DFT results

## largely disordered AlIr on top of a-HfO2, with 7 interfacial O atoms per nm²
r²SCAN results
remark: a learned potential made the glass
vacuum WF of the gate electrode with the dielectric removed: 5.546 eV